Calculated properties

[r2SCAN] Y8C5 (20-1) surface [C2/m]: adsorption energy of intact NH3 (r²SCAN) = -0.94 eV
[r2SCAN] Mg17AuAl11 (001) surface [Cm]: adsorption energy of intact NH3 (r²SCAN) = -0.88 eV
[r2SCAN] LiLa3Te4 (100) surface [I4/mmm]: adsorption energy of intact NH3 (r²SCAN) = -0.87 eV
[r2SCAN] La9As5O5 [P4/n], (001) surface: adsorption energy of intact NH3 (r²SCAN) = -0.71 eV
[r2SCAN] ThAsS (001) surface [P4/nmm]: adsorption energy of intact NH3 (r²SCAN) = -0.86 eV
[r2SCAN] La5As4Se (010) surface [Immm]: adsorption energy of intact NH3 (r²SCAN) = -0.83 eV
[r2SCAN] Bi4As3Se (100) surface [Pm]: adsorption energy of intact NH3 (r²SCAN) = -0.12 eV
[r2SCAN] delta′-dititanium nitride (100) surface [I41/amd]: adsorption energy of intact NH3 (r²SCAN) = -0.95 eV
[r2SCAN] La4Sb2O (112) surface [I4/mmm]: adsorption energy of intact NH3 (r²SCAN) = -0.87 eV
[r2SCAN] Ca2LaCd3 (010) surface [Cmmm]: adsorption energy of intact NH3 (r²SCAN) = -0.77 eV
[r2SCAN] Ti3NbIn2 (010) surface [Cmmm]: adsorption energy of intact NH3 (r²SCAN) = -1.09 eV
[r2SCAN] Co4InGe6 [I-42m], (001) surface: adsorption energy of intact NH3 (r²SCAN) = -0.53 eV
[r2SCAN] Ca6Zn2O (10-4) surface [P21/c]: adsorption energy of intact NH3 (r²SCAN) = -0.91 eV
[r2SCAN] ThGeTe [I4/mmm], (001) surface: adsorption energy of intact NH3 (r²SCAN) = -0.79 eV
[r2SCAN] BaCaSb3 (101) surface [Pnna]: adsorption energy of intact NH3 (r²SCAN) = -0.87 eV
[r2SCAN] TmCoC2 (100) surface [Amm2]: adsorption energy of intact NH3 (r²SCAN) = -1.13 eV